Simulation summary

a free-standing (001) film of 6 cation layers cut from polar orthorhombic (Pca21) ZrO2, polar axis c, 1×2 cell, with 2 × (OH⁻ added on the positive face and H⁺ added on the negative face) per 53 Å² cell / r2SCAN+rVV10 (remark: not checked against measurements) / average bond distance in metal layer 1 counting from the positively polarised surface: 2.088 angstrom / average bond distance in metal layer 2 counting from the positively polarised surface: 2.151 angstrom / average bond distance in metal layer 3 counting from the positively polarised surface: 2.148 angstrom / average bond distance in metal layer 4 counting from the positively polarised surface: 2.147 angstrom / average bond distance in metal layer 5 counting from the positively polarised surface: 2.161 angstrom / average bond distance in metal layer 6 counting from the positively polarised surface: 2.091 angstrom
vacuum-separated HfO2 (111) slab containing 4 cation planes and constructed from the nonpolar orthorhombic structure (space group Pbcn), indices based on a 4.9 × 5.7 × 5.2 Å unit cell, bare surfaces / r2SCAN+rVV10 (remark: not checked against measurements; it may have no barrier to the lower form; only metastable) / mean nearest-neighbor cation–anion distance in cation layer 1 from the surface (two-face average): 2.046 angstrom / mean nearest-neighbor cation–anion distance in cation layer 2 from the surface (two-face average): 2.079 angstrom
unsupported 6-cation-layer Hf0.5Zr0.5O2 (001) slab cleaved from the tetragonal P42/nmc phase, 3.6 × 3.6 × 5.2 Å cell setting, Hf/Zr ordered in alternate layers, 2 excess O bound as peroxide per 26 Å² of each surface / r2SCAN+rVV10 (remark: not checked against measurements) / mean nearest-neighbor cation–anion distance in cation layer 1 from the surface (two-face average): 2.102 angstrom / mean nearest-neighbor cation–anion distance in cation layer 2 from the surface (two-face average): 2.129 angstrom / mean nearest-neighbor cation–anion distance in cation layer 3 from the surface (two-face average): 2.141 angstrom